{"compound": "Ga₂O₃", "space_group": "R-3c, No. 167", "system": "corundum-type structure, in shear on (0001) along [2-1-10], other stresses relaxed", "method": "DFT (r2SCAN)", "bond distance r_Ga–O (bond with the largest elongation, shear strain 0%) [Å]": 2.076, "bond distance r_Ga–O (bond with the largest elongation, shear strain 1.4%) [Å]": 2.096, "bond distance r_Ga–O (bond with the largest elongation, shear strain 3.5%) [Å]": 2.129, "bond distance r_Ga–O (bond with the largest elongation, shear strain 7%) [Å]": 2.191, "bond distance r_Ga–O (bond with the largest elongation, shear strain 10.5%) [Å]": 2.267, "bond distance r_Ga–O (bond with the largest elongation, shear strain 12.2%) [Å]": 2.308}